crystal; symmetry; system; theory; remark; result
MnFeGe4; -; (100) slab, roughly 9 angstroms thick; GGA-PBE; -; calculated energy band gap 0.0 eV
diphosphorus triselenide; P21/c, monoclinic; two-dimensional crystal, 3-layer; PBE+D3(BJ); -; calculated lowest direct bandgap 1.662 eV
Ni3Cd2Sn2; C2/m, monoclinic; -; optB88-vdW; doubtful: it includes the strain energy of another functional's geometry; enthalpy of formation 0.0 eV/atom
Al2CTe(11-20) surface; R3m, rhombohedral; 3.6 Å thick film; DFT-LDA; -; electron affinity χ 3.8 eV
Mn2As; -; (100) film, about 7 Å thick, with Fe for the outermost Mn; GGA-PBE; -; magnetic moment 1.7 μ_B/atom
VW3Ge2Si6(100) surface; C2/m, monoclinic; 7.9 Å thick film; GGA-PBE; doubtful: it includes the strain energy of another functional's geometry; E_surf 2.0 J/m²
Pb2Bi2Te5; P-3m1, trigonal; V_Te⁰ (next to 6 Bi), supercell of 36 atoms; rVV10; doubtful; calculated gap between the highest occupied and lowest unoccupied levels 0.000 eV
SnGe4Si(11-20) surface; P3m1, trigonal; film thickness: 8.2 Å, termination: H; GGA-PBE; -; ionisation energy 4.6 eV
CoAgAl4(11-20) surface; R-3m, rhombohedral; 8.3 Å thick film; r²SCAN; -; density of states within about 0.2 eV of the Fermi energy 0.491 states/eV per atom
ruthenium(IV) sulfide; Pnnm, orthorhombic; Mn_Ru, site fraction 1/8; GGA-PBEsol; -; calculated gap between the highest occupied and lowest unoccupied levels 0.000 eV
HfSTe; P3m1; -; vdW-DF-C09; -; enthalpy of formation -1.3 eV/atom
Sb2OTe2; C2/m, monoclinic; two-dimensional crystal, 2-layer; HSE; -; electron affinity χ 4.1 eV
MgAl5; -; (010) slab, slab thickness ca. 7 Å, Miller indices {110} in the underlying cubic lattice, Si substitution at the outermost Al positions; r2SCAN+SOC; -; density of states within about 0.2 eV of the Fermi energy 0.331 states/eV per atom
Ta2Si; -; (101) film, about 10 Å thick, with Ni for the outermost Si; GGA-PBEsol; -; workfunction 4.4 eV
ordered Mg0.2Cd0.6Zn0.2Te; Cm, monoclinic; Cl_Te (next to 1 Cd and 3 Mg), site fraction 1/15; PET-OMat-S (machine-learned potential); -; substitutional energy -0.6 eV
MoVS4; P-6m2, hexagonal; -; DFT-LDA; -; "density of states within about 0.4 eV of the Fermi energy 0.365 states/eV per atom; degree of spin polarisation around EF -9.95 %; maximum site-projected spin moment 0.512 μB"